Computed values

[r2SCAN+rVV10] β-Si₃N₄(0001) (NH₂: 6.0 nm⁻², NH: 6.0 nm⁻²), band of the twist of NH2 bonded to two Si (mixed with the Mo-N stretch of N bonded to Mo and Si; one mode per cell) at the reacting site before the step N-MoF5* + NH3 → N-MoF4(NH2)* + HF (earlier: MoF6 binds at N-H and loses F as HF; one surface proton had also moved), 1.5 nm² per periodic cell (remark: not checked against measurements): IR intensity per cell with the field normal to the surface = 38 km/mol
[rev-vdW-DF2] (101) surface of α-cristobalite SiO₂ with 4.9 Q³ silanols/nm², band of the Hf-O stretch of OH bonded to Hf (mixed with the bend of OH bonded to Hf; the 3rd highest in wavenumber of 3 such; 2 modes per cell) at the reacting site before the step Hf-O-H* + AlMe3 → Hf-O-AlMe2* + CH4 (earlier: HfCl4 binds at O-H and loses Cl as HCl, then H2O replaces the grafted group's Cl with OH, releasing HCl (three times)), 1.6 nm² per periodic cell (remark: not checked against measurements): IR intensity per cell with the field normal to the surface = 5.5 km/mol
[rev-vdW-DF2] amorphous InGaZnO₄ surface with 6.9 OH groups per nm², band of the bend of OH bonded to Ga and In (the lower in wavenumber of 2 such; one mode per cell) at the reacting site after the step O-ZrCl3* + H2O → O-ZrCl2(OH)* + HCl (earlier: ZrCl4 binds at O-H and loses Cl as HCl), 1.2 nm² per periodic cell (remark: not checked against measurements; one small patch, and a learned potential made the glass; other bonds also changed, which the equation doesn't show; the product may have lower forms): IR intensity per cell with the field normal to the surface = 0.0 km/mol
[rev-vdW-DF2] bare Si(100), with buckled dimers (p(2×2)), band of the C-H stretch of CH3 bonded to N (mixed with the antisymmetric C-H stretch of CH3 bonded to N; the higher in wavenumber of 2 such; one mode per cell) at the reacting site after the step HfCp(NMe2)3 → Hf(C5H5)(NMe2)2* + NMe2*, 1.2 nm² cell (remark: not checked against measurements; the product may have lower forms): IR intensity per cell with the field normal to the surface = 25 km/mol
[rev-vdW-DF2] (0001)-oriented α-Al₂O₃ with a hydroxylated surface (15.3 bridging OH sites/nm²), band of the antisymmetric Hf-O stretch of O bonded to two Al and Hf (mixed with the skeletal bend at Al bonded to six O; one mode per cell) at the reacting site before the step O-H* + (O)2HfCl2* → (O)3HfCl* + HCl (earlier: HfCl4 binds at O-H and loses Cl as HCl, then the grafted group loses Cl as HCl to another O-H), 1.4 nm² per periodic cell (remark: not checked against measurements; less sure, as it couples to atoms that were held): IR intensity per cell with the field normal to the surface = 51 km/mol